Compound	Case	Method	Remark	Isotropic ¹¹⁹Sn hyperfine coupling constant A_iso [MHz]	A_dip(¹¹⁹Sn) (A∥ = A_iso + 2A_dip) [MHz]
tetragonal rutile tin dioxide	complex of N at the O position and N at the O position, charge +2, spin 1, about C1 symmetry, nucleus: Sn with 5 O at 2.01 to 2.08 Å and 1 N at 2.24 Å, 2.93 Å from the atom with the most spin	r2SCAN on HSE06 geometries	the isotropic part lacks core polarization	-517	-25.4